crystal	space group	case	method	result
m-hafnium oxide	-	under biaxial strain of -2% in the (010) plane	r2SCAN	longest Hf bond length in the first coordination shell 2.207 Å; strain perpendicular to the (010) plane 1.489 %
Hf2ZrTi3N6 (hafnium zirconium titanium nitride)	C2/m, monoclinic	+0.8% strain applied along the [100] axis	r2SCAN	longest Hf bond length in the first coordination shell 2.227 Å; strain averaged over the two transverse directions -0.198 %
intermetallic MgHfAg4	Cmmm, orthorhombic	-	r2SCAN	longest Hf bond length in the first coordination shell 2.971 Å
intermetallic HfNi5	Cmmm, orthorhombic	under biaxial strain of +3% in the (100) plane	r2SCAN	longest Hf bond length in the first coordination shell 2.687 Å; strain perpendicular to the (100) plane -3.658 %